| Crystal | Case | Method | Remark | Result |
|---|---|---|---|---|
| Pca2₁ Hf₀.₅Zr₀.₅O₂:N (3.12% anion-site substitution, 1.56% of O sites vacant for charge compensation) | (111) film, +2% biaxial strain, Hf₁₆Zr₁₆O₆₁N₂ SQS cell, homogeneous polarization switching via the tetragonal phase | r2SCAN+rVV10 | - | transition-state cell volume normalized per cation site 34.15 Å^3; computed band gap (at the transition state) 3.83 eV |
| polar orthorhombic (Pca21) Hf0.5Zr0.5O2 with Sc on 12.5% of the cation sites and compensating vacancies on 3.12% of the O sites | (111) film at +2% biaxial strain, one quasi-random Hf14Zr14Sc4O62 cell, uniform polarization reversal through the tetragonal structure | r2SCAN+rVV10 | the polar phase is strongly distorted | transition-state cell volume normalized per cation site 33.82 Å^3; computed band gap (at the transition state) 4.21 eV |
| Hf₀.₅Zr₀.₅O₂ (polar orthorhombic Pca2₁) doped with Sr on 3.12% of the cation sublattice and charge-balanced by vacancies on 1.56% of O sites | Zr₁₆Hf₁₅SrO₆₃ SQS (one configuration), (001) film strained biaxially by -2%, collective polarization reversal, anions crossing the cation planes, Pbcm-mediated | r2SCAN+rVV10 | - | transition-state cell volume normalized per cation site 32.64 Å^3; computed band gap (at the transition state) 3.87 eV |
| polar Pca2₁ phase of Hf₀.₅Zr₀.₅O₂ with 12.5 cat.% Ce | coherent with the (111) plane of the polar phase at +2% biaxial strain, in its own most stable orientation, one SQS supercell (Hf₁₄Zr₁₄Ce₄O₆₄) | r2SCAN+rVV10 | - | cell volume normalized per cation site 35.31 Å^3; mean in-plane stress (tensile positive) 6.5 GPa |
| Hf₀.₂₅Zr₀.₇₅O₂ (polar orthorhombic Pca2₁) doped with Ga on 6.25% of the cation sublattice and charge-balanced by vacancies on 1.56% of O sites | fully relaxed, one Zr₂₃Hf₇Ga₂O₆₃ SQS, lowest unconstrained polarization switching pathway found for 32 f.u. | r2SCAN+rVV10 | - | transition-state cell volume normalized per cation site 33.71 Å^3; computed band gap (at the transition state) 4.04 eV |
| (Mg, W) co-doped layered hexagonal GaN with 37.5% Mg and 12.5% W on the cation sites, layers held flat | no applied stress, one SQS realization with cell contents Ga₂₄Mg₁₈W₆N₄₈ | r2SCAN+rVV10 | an electronic state is unsure | cell volume normalized per cation site 23.14 Å^3; axial ratio c/a 1.310 |
| Zn-Hf co-doped wurtzite Al₀.₇₅Sc₀.₂₅N with 8.33% Zn and 8.33% Hf on the cation sites | unstressed, one Al₂₈Sc₁₂Hf₄Zn₄N₄₈ SQS, uniform polarity inversion across the flat-layer hexagonal state | r2SCAN+rVV10 | - | transition-state cell volume normalized per cation site 22.39 Å^3; c/a ratio at the transition state 1.282; computed band gap (at the transition state) 1.81 eV |
| wurtzite GaN with Zn on 8.33% of the cation sites and Hf on 8.33% of the cation sites | (0001) film at +2% biaxial strain, one quasi-random Ga40Zn4Hf4N48 cell, uniform polarization reversal through the layered hexagonal structure | r2SCAN+rVV10 | - | transition-state cell volume normalized per cation site 22.61 Å^3; c/a ratio at the transition state 1.474; computed band gap (at the transition state) 1.79 eV |
| wurtzite-structure ZnO with 16.7% of its cation sites occupied by Co | no applied stress, one SQS realization with cell contents Zn₄₀Co₈O₄₈ | r2SCAN+rVV10 | - | cell volume normalized per cation site 23.41 Å^3; axial ratio c/a 1.611; average internal parameter u 0.3798; N↑ − N↓ spin moment per cell, starting from parallel spins 24 Bohr magnetons |
| ZrO₂ (polar orthorhombic Pca2₁) doped with Ga on 6.25% of the cation sublattice and charge-balanced by vacancies on 1.56% of O sites | coherent with the (001) plane of the polar phase at +3% biaxial strain, in its own most stable orientation, one SQS supercell (Zr₃₀Ga₂O₆₃) | r2SCAN+rVV10 | - | cell volume normalized per cation site 34.96 Å^3; mean in-plane stress (tensile positive) 8.0 GPa |
| polar orthorhombic (Pca21) ZrO₂ with S on 1.56% of the anion sites | Zr₃₂O₆₃S cell at its equilibrium lattice parameters | r2SCAN+rVV10 | - | cell volume normalized per cation site 34.18 Å^3; ⟨δ_polar⟩ of the anions from fluorite sites 0.305 angstrom |
| polar orthorhombic HfO₂ whose cation sites are 12.5% Gd and 6.25% Si, with 3.12% of the O sites vacant to compensate | fully relaxed, one Hf₂₆Gd₄Si₂O₆₂ SQS, lowest unconstrained polarization switching pathway found for 32 f.u. | r2SCAN+rVV10 | the polar phase is strongly distorted; 4f levels left out | transition-state cell volume normalized per cation site 34.30 Å^3; computed band gap (at the transition state) 4.43 eV |
| ZrO₂ (polar orthorhombic, No. 29) doped with Ba and Mo on 3.12% and 3.12% of the cation sites respectively | zero pressure, single Zr₃₀BaMoO₆₄ SQS realization, uniform (no nucleation or domain walls) switching via Pbcm with through-plane O displacement past the cations | r2SCAN+rVV10 | - | transition-state cell volume normalized per cation site 33.64 Å^3; computed band gap (at the transition state) 1.95 eV |
| wurtzite AlN with Mg on 18.8% of the cation sites and compensating vacancies on 6.25% of the N sites | unstressed, one Al₃₉Mg₉N₄₅ SQS, uniform polarity inversion across the flat-layer hexagonal state | r2SCAN+rVV10 | - | transition-state cell volume normalized per cation site 20.65 Å^3; c/a ratio at the transition state 1.323; computed band gap (at the transition state) 0.73 eV |
| zinc-blende-type AlN alloyed with Ca and Sn at cation fractions of 16.7% and 16.7%, respectively | no applied stress, one SQS realization with cell contents Al₃₂Ca₈Sn₈N₄₈ | r2SCAN+rVV10 | - | cell volume normalized per cation site 24.26 Å^3 |
| ZrO₂ (polar orthorhombic, No. 29) doped with La and Nb on 6.25% and 6.25% of the cation sites respectively | ε = +2% (biaxial), (001) film, Zr₂₈La₂Nb₂O₆₄ SQS supercell, uniform P reversal, spacer and polar layers trading places | r2SCAN+rVV10 | - | transition-state cell volume normalized per cation site 35.77 Å^3; computed band gap (at the transition state) 3.76 eV |